DFT results

pristine Ir(111), ordered monolayer of the carboxylic acid C7H5F9O2 (R-COOH → RCOO* + ½ H2, R = 1H,1H,2H,2H-perfluorohexyl), surface density 2.62 molecules per nm², 1 in each cell
functional: r²SCAN+rVV10 on rev-vdW-DF2 geometries
remark: not checked against measurements
substrate work function before coating: 5.65 eV

pristine Al(111), ordered monolayer of the thiol C10H5F17S (R-SH → RS* + ½ H2, R = 1H,1H,2H,2H-perfluorodecyl), surface density 2.42 molecules per nm², 1 in each cell
functional: optB88-vdW on rev-vdW-DF2 geometries
remark: not checked against measurements; noisy by about 0.05 eV
substrate work function before coating: 4.21 eV